Simulation summary

formula; system; method; remark; result
hydrogen loss from EtCp on Mo(110) (EtCp_ad → cyclo[C(CH2CH2)CHCHCHCH]_ad + H_ad); -; r2SCAN+rVV10//rev-vdW-DF2; not checked against measurements; reaction energy (each species adsorbed separately) -0.67 eV
the reaction CH2CHCH2* + O* → CH2CHCH* + OH* on Rh(211); -; RPBE//rev-vdW-DF2; not checked against measurements; reaction energy (each species adsorbed separately) 0.43 eV
clean W(110) surface; "reaction Mo(CO)6 → Mo(CO)5* + CO* at a full inhibitor layer of methanethiol (bound by MeSH → CH3S* + ½ H2; 8.1 per nm²), lateral cell area: 1.48 nm²"; rev-vdW-DF2//r2SCAN+rVV10; "not checked against measurements; other bonds change too; the inhibitors move aside, over an unknown barrier"; reaction energy (from the separated reactants to the adsorbed products) 1.56 eV
the reaction CH3CH2CH2* → CH3CHCH2* + H* on Al/Ni-terminated NiAl(110); -; rev-vdW-DF2; not checked against measurements; reaction energy (each species adsorbed separately) 0.05 eV
the reaction SiHCl3* → SiHCl2* + Cl* on Si/Ti-terminated C54-TiSi2(131) (axes a < b < c); -; RPBE//rev-vdW-DF2; not checked against measurements; reaction energy (each species adsorbed separately) -1.89 eV
dissociation of adsorbed TiF into adsorbed Ti and adsorbed F on N/Ti-terminated TiN(100); -; r2SCAN+rVV10//rev-vdW-DF2; this method puts whole depositions too far uphill; reaction energy (each species adsorbed separately) 1.08 eV
(2×1) Si(100) with F on every dimer atom, one each; "etch step (*Ge)SiF3 → *GeF + SiF2(g) (SiF2 leaving; once the site has reacted with 2 F2; Ge in place of two of the site's Si neighbours), lateral cell area of 1.18 nm²"; HSE06-D3(BJ)//r2SCAN+rVV10 with a ωB97M-V cluster correction; "r2SCAN+rVV10 missed its lab check on desorption; other bonds change too"; reaction energy (to the separated products) 3.18 eV
the reaction Ir(cyclo[CCH2CH2CHCHCH2CH2CH])(MeCp)* → Ir(MeCp)* + cyclo[CCH2CH2CHCHCH2CH2CH]* on Ir(111) precovered with 5.0 O per nm²; 1.61 nm² cell; RPBE//rev-vdW-DF2; this method puts whole depositions too far uphill; reaction energy (each species adsorbed separately) -0.80 eV
silanol-terminated SiO2(101) in the α-cristobalite structure, αOH = 4.9 OH/nm² (single silanols only); "reaction O-SiMe2(NMe2)* + OH → O-SiMe(NMe2)(OH)* + Me (ligand's substitution by a radical; following O-H* + SiMe2(NMe2)2 → O-SiMe2(NMe2)* + HNMe2; the grafted Si is bonded to one O of the surface), 1.63 nm² slab cell"; ωB97M-V//r2SCAN+rVV10; not checked against measurements; reaction energy (from the separated reactants to the separated products) -1.90 eV
the reaction cymene* → cyclo[C(C(CH3)2)CHCHC(CH3)CHCH]* + H* on Ru(10-11); cymene: p-cymene; r2SCAN+rVV10//rev-vdW-DF2; not checked against measurements; reaction energy (each species adsorbed separately) -0.63 eV
elementary step Ta(NH2)F3* → Ta(NH2)F2* + F* on the N-terminated (10-11) surface of ε-phase TaN; -; optB88-vdW//rev-vdW-DF2; this method puts whole depositions too far uphill; reaction energy (each species adsorbed separately) -0.51 eV
the reaction Me-amd* + N2H4* → HMe-amd* + NH2NH* on Cu(111); HMe-amd: N,N'-dimethylacetamidine, Me-amd: N,N'-dimethylacetamidinate; rev-vdW-DF2; not checked against measurements; reaction energy (each species adsorbed separately) 0.04 eV
reaction Hf(N(CH3)2)(NH)* + H* → Hf(NH)* + HN(CH3)2* on Hf/N-terminated HfN(100); -; rev-vdW-DF2; "this method puts whole depositions too far uphill; the program warned about an electronic state"; reaction energy (each species adsorbed separately) 1.51 eV
hydroxylated HfO2 (monoclinic) (-111), 2.3 terminal + 2.3 bridging OH/nm^2; "reaction O-Hf(NEtMe)3* + O → O-Hf(NEtMe)2(NMeCHMe)* + OH (hydrogen abstraction by a radical; following O-H* + Hf(NEtMe)4 → O-Hf(NEtMe)3* + HNEtMe; the grafted Hf is bonded to two O of the surface), 1.31 nm² slab cell"; rev-vdW-DF2//r2SCAN+rVV10; not checked against measurements; "reaction energy (from the separated reactants to the separated products) -0.79 eV; reaction energy (from the separated reactants to the separated products, at the best site found) -0.86 eV"
the reaction CCNH2* → CCNH* + H* on Ni/Si-terminated NiSi(111); -; RPBE//rev-vdW-DF2; not checked against measurements; reaction energy (each species adsorbed separately) -0.24 eV
Co(0001)-(1×1)-H with H in fcc sites; reaction HfCl4 → HfCl3* + Cl*, lateral cell area: 0.84 nm²; RPBE//r2SCAN+rVV10; not checked against measurements; reaction energy (from the separated reactants to the adsorbed products) 2.03 eV